ordered MgTe0.25S0.75 [Pm-3m]
functional: DFT-PBEsol
longitudinal acoustic velocity (polycrystalline average): 6.169 km s⁻¹
polycrystalline transverse sound velocity: 3.670 km s⁻¹
θD^el: 448.1 K